Calculated properties

Within DFT (PBEsol), InAlAsP in P2221 is found to have an average volume per atom of 24.0 Å3/atom.
trigonal Hf3PtSe8 in No. 164 (-0.8% equibiaxial strain in (0001)) was studied in HSE06+D3(BJ), where its average volume per atom equals 22.6 Å3/atom.
CdHgZn2S4 in P-42m was studied in DFT (PBEsol), where its average volume per atom equals 21.9 Å3/atom.
trigonal C2Hf3In2Zr in No. 156 was studied in DFT (PBEsol), where its average volume per atom equals 17.4 Å3/atom.